Computed values

| compound | space group | case | functional | remark | result |
|---|---|---|---|---|---|
| HfNbV<sub>2</sub>O<sub>8</sub> | Pmmm | - | r2SCAN | - | density of electronic states g(E) within roughly 0.4 eV on either side of the Fermi level 0.363 states/eV per atom; spin polarization near E<sub>F</sub> 93.00 %; highest spin magnetic moment among all atomic sites 1.417 μB |
| TaWMoN<sub>3</sub> | P3m1 | Va<sub>Ta</sub><sup>0</sup>, 24-atom supercell | PBE | - | density of electronic states g(E) within roughly 0.4 eV on either side of the Fermi level 0.357 states/eV per atom |
| Pt<sub>6</sub>SiGe<sub>2</sub> | P-6 | - | LDA | - | density of electronic states g(E) within roughly 0.4 eV on either side of the Fermi level 0.232 states/eV per atom |
| ThNi2 | Fd-3m | Au substituting for Ni, 1 in 16 | vdW-DF-cx | - | density of electronic states g(E) within roughly 0.4 eV on either side of the Fermi level 1.075 states/eV per atom |
| SnGe | Pmma | neutral Ge vacancy, 32-atom cell | RPBE+D3 | - | density of electronic states g(E) within roughly 0.4 eV on either side of the Fermi level 0.290 states/eV per atom |
| MgCo<sub>6</sub>P<sub>4</sub> | P-6m2 | - | LDA | - | density of electronic states g(E) within roughly 0.4 eV on either side of the Fermi level 0.592 states/eV per atom |
| TaWSe<sub>4</sub> | P-6m2 | - | PBE+D3(BJ) | - | density of electronic states g(E) within roughly 0.4 eV on either side of the Fermi level 0.363 states/eV per atom |
| TiPdSi<sub>2</sub> | Pmn2<sub>1</sub> | Al<sub>Si</sub> (next to 4 Pd, 4 Si and 3 Ti), 1 out of 16 | PBE | doubtful: the average over energy may be far from the value at the Fermi level itself, and can even change the other way | density of electronic states g(E) within roughly 0.4 eV on either side of the Fermi level 0.436 states/eV per atom |
| Ti<sub>2</sub>NbCN<sub>2</sub> | P3m1 | - | revTPSS | - | density of electronic states g(E) within roughly 0.4 eV on either side of the Fermi level 0.395 states/eV per atom |
| CaF2-type cobalt disilicide | - | Pd<sub>Co</sub>, 1 out of 8 | PBEsol | - | density of electronic states g(E) within roughly 0.4 eV on either side of the Fermi level 0.320 states/eV per atom |
| GeSb2Se2Te2 | R-3m | - | LAK | - | density of electronic states g(E) within roughly 0.4 eV on either side of the Fermi level 0.289 states/eV per atom |
| Zn3Cd | Imm2 | - | PBEsol | - | density of electronic states g(E) within roughly 0.4 eV on either side of the Fermi level 0.236 states/eV per atom; directionally averaged bare plasma frequency 8.769 eV; orientation-averaged ρλ product 9.755 10⁻¹⁶ Ω m² |